Calculated properties

With r2SCAN+rVV10, we obtain for CaTh2Ni2 in P63/mmc, #194 a net spin moment of 0.12 Bohr magnetons per atom.
With r2SCAN meta-GGA, we obtain for Na3Ru2P2 in I4/mmm, #139 a net spin moment of 0.00 Bohr magnetons per atom.
With r2SCAN+U, we obtain for Cr5F13 in P21/m, #11 a net spin moment of 0.00 Bohr magnetons per atom.
With r2SCAN+rVV10, we obtain for MgSn(OH)6 in R3, #146 a net spin moment of 0.00 Bohr magnetons per atom.
With r2SCAN+U, we obtain for Mn3O4(OH)2 in C2, #5 a net spin moment of 1.00 Bohr magnetons per atom.
With r2SCAN meta-GGA, we obtain for Cr3PtN in P-4m2, #115 a net spin moment of 0.00 Bohr magnetons per atom.
Calculations on AgPtF6 in P-1, #2 with r2SCAN meta-GGA yield a net spin moment of 0.00 Bohr magnetons per atom.
With GGA-PBE, we obtain for AgPdF6 in P-1 a net spin moment of 0.12 Bohr magnetons per atom.
With GGA-PBE, we obtain for CsBiSe2 in R-3m a net spin moment of 0.00 Bohr magnetons per atom.
Calculations on MnO2 (manganese(IV) oxide) in C2/m, #12 with r2SCAN+U yield a net spin moment of 0.43 Bohr magnetons per atom.
With r2SCAN+U, we obtain for RaFeO3 in R-3m, #166 a net spin moment of 0.50 Bohr magnetons per atom.
With r2SCAN+rVV10, we obtain for Ba2SbBSe5 in P21/m, #11 a net spin moment of 0.00 Bohr magnetons per atom.
With r2SCAN+rVV10, we obtain for Cd3MnTe4 in I-42m, #121 a net spin moment of 0.00 Bohr magnetons per atom.
With HSE06+D3, we obtain for PbHgCl4 in I41/a, #88 a net spin moment of 0.00 Bohr magnetons per atom.
With r2SCAN meta-GGA, we obtain for palmierite-type Ba3Nb2O8 in R-3m a net spin moment of 0.00 Bohr magnetons per atom.
Calculations on tetragonal CsAuBr3 perovskite in I4/mmm with r2SCAN meta-GGA yield a net spin moment of 0.00 Bohr magnetons per atom.
With GGA-PBE, we obtain for Ti5Zn4B10 in P3m1 a net spin moment of 0.00 Bohr magnetons per atom.
Calculations on Li5AlO4 in P2221 with r2SCAN meta-GGA yield a net spin moment of 0.00 Bohr magnetons per atom.
With r2SCAN meta-GGA, we obtain for LuRh4Zn3 in Cmmm a net spin moment of 0.00 Bohr magnetons per atom.
With r2SCAN meta-GGA, we obtain for SrCaPb2O6 in Pmn21 a net spin moment of 0.00 Bohr magnetons per atom.
Calculations on Ir2MnGe in I4/mmm, #139 with r2SCAN meta-GGA yield a net spin moment of 0.00 Bohr magnetons per atom.
Calculations on As2S in P-1, #2 with r2SCAN+rVV10 yield a net spin moment of 0.00 Bohr magnetons per atom.
With r2SCAN+U, we obtain for Fr4MnO4F in P21/m a net spin moment of 0.00 Bohr magnetons per atom.
Calculations on Sr2NiRuO6 in Fm-3m, #225 with r2SCAN meta-GGA yield a net spin moment of 0.40 Bohr magnetons per atom.